When the (11-20) surface of Sc4C2SSe (space group P-6m2) (5.2 Å film) is calculated with DFT (LDA), the conduction band minimum below the vacuum level is 3.92 eV.
When WRh2 (space group I41/amd) is calculated with PET-MAD-S 1.6 (machine-learned potential), the elastic constant C<sub>44</sub> is 171.6 GPa, the Hill-averaged Poisson ratio is 0.282, the longitudinal wave speed c<sub>L</sub> in a polycrystal is 5.385 km/s, the polycrystalline transverse sound velocity is 2.967 km/s and the elastic-constant Debye temperature T<sub>D</sub> is 405.8 K.
When a Li<sub>i</sub><sup>×</sup> center in LaS<sub>4</sub>Tl<sub>5</sub> (space group P-1) (calculated in a cell of 30 atoms) is calculated with r2SCAN+rVV10, the computed maximum bandgap in the neighbourhood of the Fermi energy is 0.729 eV and the computed electronic gap between occupied and empty levels is 0.000 eV.
We ran MACE-MPA-0 (machine-learned potential) on SmScGe (space group I4/mmm) and found that its E<sub>f</sub> is -0.73 eV/atom.
When a La<sub>Th</sub> center in Al<sub>2</sub>C<sub>3</sub>Th<sub>2</sub> (space group Pnnm) (substitution level 1/8) is calculated with DFT (PBEsol), the energy of substitution is 0.95 eV.
We ran HSEsol on CdHgMg<sub>2</sub>Se<sub>4</sub>(11-20) surface (space group P3m1) (film thickness 8.6 Å) and found that its computed bandgap energy is 2.38 eV.
We ran DFT (PBEsol) on a Ni<sub>Pt</sub> center (next to 1 Mg and 11 Pt) in MgPt<sub>8</sub> (space group I4/mmm) (substitution level 1/24) and found that its density of states N(E) averaged over approximately E<sub>F</sub> ± 0.4 eV is 1.066 states/eV per atom.
When ILaPt (space group P-3m1) is calculated with r2SCAN+rVV10, the computed bandgap energy is 1.24 eV.
We ran DFT (PBEsol) on a neutral Ga-on-In antisite in In2Ga6As3Sb5 (space group Fmm2) (32-atom cell, from the pure elements) and found that its formation enthalpy is -0.13 eV.
When Pt<sub>2</sub>Rh<sub>2</sub>Ti<sub>3</sub>(001) surface (space group C2/m) (film thickness 18.8 Å) is calculated with r2SCAN+SOC, the work function Φ is 4.44 eV.
When a neutral Pb vacancy in La2PbSnO6 (space group R3) (40-atom cell, from the pure elements) is calculated with mBEEF (remark: doubtful: it includes the strain energy of another functional's geometry), the formation enthalpy is 2.27 eV.
When IrPt<sub>2</sub>(10-10) surface (space group P-3m1) (film thickness 16.7 Å) is calculated with DFT (r2SCAN), the mean nearest-neighbour distance is 2.686 Å, the separation of the film's two opposite outermost atomic planes is 15.79 Å and the minimum distance between any two atoms is 2.617 Å.
We ran DFT (r2SCAN) on RuIr (space group Pmma) and found that its unit-cell edge length a is 4.321 Å, its length of lattice vector b is 2.716 Å, its cell length c is 4.718 Å, its calculated density is 17.59 g cm⁻³, its mean nearest-neighbour distance is 2.668 Å and its minimum distance between any two atoms is 2.664 Å.
We ran PET-OMAD-S (machine-learned potential) on the (100) surface of La2Rh2Bi (space group P4/mbm) (7.7 Å film) and found that its surface formation energy is 0.94 J/m².
We ran hybrid DFT (HSE06) on AuNiPdSn<sub>2</sub>(11-20) surface (space group P3m1) (film thickness 8.7 Å) and found that its work function Φ is 4.57 eV.
When Hf2PSe2 (space group R-3m) is calculated with rVV10, the elastic constant C<sub>33</sub> is 62.20 GPa, the elastic constant C<sub>44</sub> is 16.58 GPa and the Hill-averaged Poisson ratio is 0.251.